DFT results

* CrMoRh$_{6}$ (P4/mmm, no. 123): DFT (r2SCAN) orbital-resolved DOS at E$_{F}$ for Mo 4d (eV⁻¹ per Mo atom) 0.64, orbital-resolved DOS at E$_{F}$ for Cr 3d (eV⁻¹ per Cr atom) 1.27, orbital-resolved DOS at E$_{F}$ for Rh 4d (eV⁻¹ per Rh atom) 0.69
* CaGe$_{2}$Zn$_{2}$ (I4/mmm, no. 139): DFT (r2SCAN) orbital-resolved DOS at E$_{F}$ for Ca 3d (eV⁻¹ per Ca atom) 0.20, orbital-resolved DOS at E$_{F}$ for Zn 3d (eV⁻¹ per Zn atom) 0.009, orbital-resolved DOS at E$_{F}$ for Ge 4s (eV⁻¹ per Ge atom) 0.051, orbital-resolved DOS at E$_{F}$ for Ge 4p (eV⁻¹ per Ge atom) 0.20
* Ca$_{2}$Ga$_{6}$Zn (C2/m, no. 12): DFT (r2SCAN) orbital-resolved DOS at E$_{F}$ for Ca 3d (eV⁻¹ per Ca atom) 0.30, orbital-resolved DOS at E$_{F}$ for Zn 3d (eV⁻¹ per Zn atom) 0.020, orbital-resolved DOS at E$_{F}$ for Ga 4s (eV⁻¹ per Ga atom) 0.070, orbital-resolved DOS at E$_{F}$ for Ga 4p (eV⁻¹ per Ga atom) 0.27
* Cu$_{4}$Pd$_{5}$Ti (P4/mmm, no. 123): DFT (r2SCAN) orbital-resolved DOS at E$_{F}$ for Ti 3d (eV⁻¹ per Ti atom) 1.02, orbital-resolved DOS at E$_{F}$ for Pd 4d (eV⁻¹ per Pd atom) 0.28, orbital-resolved DOS at E$_{F}$ for Cu 3d (eV⁻¹ per Cu atom) 0.16
* CaIn$_{2}$Sc (P4/mmm, no. 123): DFT (r2SCAN) orbital-resolved DOS at E$_{F}$ for Ca 3d (eV⁻¹ per Ca atom) 0.29, orbital-resolved DOS at E$_{F}$ for Sc 3d (eV⁻¹ per Sc atom) 0.95, orbital-resolved DOS at E$_{F}$ for In 5s (eV⁻¹ per In atom) 0.035, orbital-resolved DOS at E$_{F}$ for In 5p (eV⁻¹ per In atom) 0.29
* SrTe$_{8}$Y$_{6}$ (Fm-3m, no. 225): r2SCAN+rVV10 orbital-resolved DOS at E$_{F}$ for Sr 4d (eV⁻¹ per Sr atom) 0.24, orbital-resolved DOS at E$_{F}$ for Y 4d (eV⁻¹ per Y atom) 0.65, orbital-resolved DOS at E$_{F}$ for Te 5s (eV⁻¹ per Te atom) 0.004, orbital-resolved DOS at E$_{F}$ for Te 5p (eV⁻¹ per Te atom) 0.061
* Fe$_{2}$NbTa (Fm-3m, no. 225): DFT (r2SCAN) orbital-resolved DOS at E$_{F}$ for Ta 5d (eV⁻¹ per Ta atom) 0.66, orbital-resolved DOS at E$_{F}$ for Nb 4d (eV⁻¹ per Nb atom) 0.74, orbital-resolved DOS at E$_{F}$ for Fe 3d (eV⁻¹ per Fe atom) 0.49
* Ag$_{8}$AuCa$_{3}$ (R3m, no. 160): DFT (r2SCAN) orbital-resolved DOS at E$_{F}$ for Ca 3d (eV⁻¹ per Ca atom) 0.44, orbital-resolved DOS at E$_{F}$ for Ag 4d (eV⁻¹ per Ag atom) 0.048, orbital-resolved DOS at E$_{F}$ for Au 5d (eV⁻¹ per Au atom) 0.032
* MoPt$_{4}$V (P4/mmm, no. 123): DFT (r2SCAN) orbital-resolved DOS at E$_{F}$ for V 3d (eV⁻¹ per V atom) 1.27, orbital-resolved DOS at E$_{F}$ for Mo 4d (eV⁻¹ per Mo atom) 0.74, orbital-resolved DOS at E$_{F}$ for Pt 5d (eV⁻¹ per Pt atom) 0.35
* Y$_{2}$Zn$_{3}$Zr (P-3m1, no. 164): DFT (r2SCAN) orbital-resolved DOS at E$_{F}$ for Y 4d (eV⁻¹ per Y atom) 0.78, orbital-resolved DOS at E$_{F}$ for Zr 4d (eV⁻¹ per Zr atom) 0.74, orbital-resolved DOS at E$_{F}$ for Zn 3d (eV⁻¹ per Zn atom) 0.011
* FeCo5Al6 (Cmmm): DFT (r2SCAN) orbital-resolved DOS at E$_{F}$ for Fe 3d (eV⁻¹ per Fe atom) 0.28, orbital-resolved DOS at E$_{F}$ for Co 3d (eV⁻¹ per Co atom) 0.27, orbital-resolved DOS at E$_{F}$ for Al 3p (eV⁻¹ per Al atom) 0.060
* Na2CrIr2S6 (C2/m): DFT (r2SCAN) orbital-resolved DOS at E$_{F}$ for Cr 3d (eV⁻¹ per Cr atom) 0.13, orbital-resolved DOS at E$_{F}$ for Ir 5d (eV⁻¹ per Ir atom) 1.19, orbital-resolved DOS at E$_{F}$ for S 3p (eV⁻¹ per S atom) 0.39
* Y2MnPt3Ga4 (P-4m2): DFT (r2SCAN) orbital-resolved DOS at E$_{F}$ for Y 4d (eV⁻¹ per Y atom) 0.80, orbital-resolved DOS at E$_{F}$ for Mn 3d (eV⁻¹ per Mn atom) 0.52, orbital-resolved DOS at E$_{F}$ for Pt 5d (eV⁻¹ per Pt atom) 0.28, orbital-resolved DOS at E$_{F}$ for Ga 4s (eV⁻¹ per Ga atom) 0.043, orbital-resolved DOS at E$_{F}$ for Ga 4p (eV⁻¹ per Ga atom) 0.51
* Ga$_{2}$InNi$_{5}$ (I4/mmm, no. 139): DFT (r2SCAN) orbital-resolved DOS at E$_{F}$ for Ni 3d (eV⁻¹ per Ni atom) 0.64, orbital-resolved DOS at E$_{F}$ for In 5s (eV⁻¹ per In atom) 0.098, orbital-resolved DOS at E$_{F}$ for In 5p (eV⁻¹ per In atom) 0.21, orbital-resolved DOS at E$_{F}$ for Ga 4s (eV⁻¹ per Ga atom) 0.023, orbital-resolved DOS at E$_{F}$ for Ga 4p (eV⁻¹ per Ga atom) 0.29
* Rh7In (Fm-3m): DFT (r2SCAN) orbital-resolved DOS at E$_{F}$ for Rh 4d (eV⁻¹ per Rh atom) 0.98, orbital-resolved DOS at E$_{F}$ for In 5s (eV⁻¹ per In atom) 0.092, orbital-resolved DOS at E$_{F}$ for In 5p (eV⁻¹ per In atom) 0.097
* BiLu$_{2}$O$_{2}$ (I4/mmm, no. 139): DFT (r2SCAN) orbital-resolved DOS at E$_{F}$ for Lu 5d (eV⁻¹ per Lu atom) 0.050, orbital-resolved DOS at E$_{F}$ for Lu 4f (eV⁻¹ per Lu atom) 0.001, orbital-resolved DOS at E$_{F}$ for Bi 6s (eV⁻¹ per Bi atom) 0.016, orbital-resolved DOS at E$_{F}$ for Bi 6p (eV⁻¹ per Bi atom) 0.37, orbital-resolved DOS at E$_{F}$ for O 2p (eV⁻¹ per O atom) 0.009
* IrMo$_{2}$Pd (Pmm2, no. 25): DFT (r2SCAN) orbital-resolved DOS at E$_{F}$ for Mo 4d (eV⁻¹ per Mo atom) 0.75, orbital-resolved DOS at E$_{F}$ for Ir 5d (eV⁻¹ per Ir atom) 0.37, orbital-resolved DOS at E$_{F}$ for Pd 4d (eV⁻¹ per Pd atom) 0.38
* Ir$_{2}$Mg$_{2}$PdZn$_{5}$ (P4/mbm, no. 127): DFT (r2SCAN) orbital-resolved DOS at E$_{F}$ for Ir 5d (eV⁻¹ per Ir atom) 0.49, orbital-resolved DOS at E$_{F}$ for Pd 4d (eV⁻¹ per Pd atom) 0.27, orbital-resolved DOS at E$_{F}$ for Zn 3d (eV⁻¹ per Zn atom) 0.010
* AsCu$_{3}$S$_{2}$Se$_{2}$ (C2, no. 5): DFT (r2SCAN) orbital-resolved DOS at E$_{F}$ for Cu 3d (eV⁻¹ per Cu atom) 0.13, orbital-resolved DOS at E$_{F}$ for As 4s (eV⁻¹ per As atom) 0.069, orbital-resolved DOS at E$_{F}$ for As 4p (eV⁻¹ per As atom) 0.010, orbital-resolved DOS at E$_{F}$ for Se 4p (eV⁻¹ per Se atom) 0.17, orbital-resolved DOS at E$_{F}$ for S 3p (eV⁻¹ per S atom) 0.15
* Al$_{3}$HfZr$_{12}$ (P4/mmm, no. 123): DFT (r2SCAN) orbital-resolved DOS at E$_{F}$ for Hf 5d (eV⁻¹ per Hf atom) 1.03, orbital-resolved DOS at E$_{F}$ for Zr 4d (eV⁻¹ per Zr atom) 0.99, orbital-resolved DOS at E$_{F}$ for Al 3p (eV⁻¹ per Al atom) 0.31
* FeMo$_{12}$Si$_{3}$ (Pmmm, no. 47): DFT (r2SCAN) orbital-resolved DOS at E$_{F}$ for Mo 4d (eV⁻¹ per Mo atom) 0.50, orbital-resolved DOS at E$_{F}$ for Fe 3d (eV⁻¹ per Fe atom) 0.74, orbital-resolved DOS at E$_{F}$ for Si 3p (eV⁻¹ per Si atom) 0.12
* Bi$_{2}$CSc$_{2}$Ti$_{2}$ (I4/mmm, no. 139): DFT (r2SCAN) orbital-resolved DOS at E$_{F}$ for Sc 3d (eV⁻¹ per Sc atom) 0.79, orbital-resolved DOS at E$_{F}$ for Ti 3d (eV⁻¹ per Ti atom) 0.87, orbital-resolved DOS at E$_{F}$ for C 2p (eV⁻¹ per C atom) 0.14, orbital-resolved DOS at E$_{F}$ for Bi 6s (eV⁻¹ per Bi atom) 0.007, orbital-resolved DOS at E$_{F}$ for Bi 6p (eV⁻¹ per Bi atom) 0.11
* Cu2PtSi (Imm2): DFT (r2SCAN) orbital-resolved DOS at E$_{F}$ for Cu 3d (eV⁻¹ per Cu atom) 0.16, orbital-resolved DOS at E$_{F}$ for Pt 5d (eV⁻¹ per Pt atom) 0.35, orbital-resolved DOS at E$_{F}$ for Si 3p (eV⁻¹ per Si atom) 0.46
* Ag$_{3}$Br$_{2}$Cl$_{6}$Mo (C2/m, no. 12): r2SCAN+U+rVV10 orbital-resolved DOS at E$_{F}$ for Ag 4d (eV⁻¹ per Ag atom) 0.25, orbital-resolved DOS at E$_{F}$ for Mo 4d (eV⁻¹ per Mo atom) 0.11, orbital-resolved DOS at E$_{F}$ for Br 4p (eV⁻¹ per Br atom) 0.35, orbital-resolved DOS at E$_{F}$ for Cl 3p (eV⁻¹ per Cl atom) 0.11